Formula & Space group & Method & Result \\
\hline
LiOsWO$_6$ & P4$_2$nm, #102 & r2SCAN meta-GGA & Os-site μ$_{spin}$ magnitude (incl. SOC) 1.11 Bohr magnetons \\
Pu$_2$Pt$_3$Si$_5$ & Ibam, #72 & r2SCAN meta-GGA & average Bader charge of Pu 1.47 e; average Bader charge of Pt -1.76 e; average Bader charge of Si 0.47 e \\
YZr$_3$Al$_8$ & P3m1, #156 & r2SCAN meta-GGA & nearest-neighbour Al–Al distance 2.60 angstrom; minimum zirconium–aluminum bond distance d$_{min}$ 3.11 angstrom; minimum yttrium–aluminum bond distance d$_{min}$ 3.13 angstrom \\
YNiGa$_4$ & Cmcm, #63 & r2SCAN meta-GGA & B$_0$ 98 GPa \\
Ca$_7$TaSi$_2$N$_9$ & P2$_1$/m, #11 & r2SCAN meta-GGA & G 67.3 GPa; Young's modulus 167 GPa; Poisson's ratio 0.24; density 4.01 g/cc; hydrostatic bulk modulus 108 GPa; universal anisotropy 0.35 \\
La$_2$Pd$_3$Zn$_6$ & P-62m, #189 & r2SCAN meta-GGA & magnitude of the Pd quadrupole coupling constant 163 MHz; frequency of the uppermost Pd NQR line 45.2 MHz \\
HfFeSb & F-43m & r2SCAN meta-GGA & magnetization M 0.33 μB/atom \\
K$_5$AsS$_4$Br$_2$ & Amm2, #38 & r²SCAN+rVV10 & average Bader charge of K 0.83 e; average Bader charge of As 1.23 e; average Bader charge of S -0.93 e; average Bader charge of Br -0.84 e \\
Sc$_3$BiSb$_2$ & Immm, #71 & r²SCAN+rVV10 & imaginary part of the interband dielectric function at 0.5 eV 5.3; imaginary part of the interband dielectric function at 0.75 eV 5.1; imaginary part of the interband dielectric function at 1 eV 14; imaginary part of the interband dielectric function at 1.25 eV 17; imaginary part of the interband dielectric function at 1.5 eV 18; imaginary part of the interband dielectric function at 2 eV 16 \\
AcMoO$_3$ & Imma, #74 & r²SCAN+U shifted to the HSE06 gap & static refractive index n(0) 2.31; electronic contribution to the dielectric constant 5.32; n(589 nm) 2.40; long-wavelength refractive-index anisotropy 0.028; birefringence (λ = 589 nm) 0.030; Abbe value 17 \\
CsAgIrCl$_6$ & P312, #149 & HSE06 hybrid DFT & theoretical minimum direct band gap 0.49 eV \\
Sr$_6$Sb$_2$AsS & P2$_1$/c, #14 & r²SCAN+rVV10 & enthalpy of formation -1.41 eV/atom \\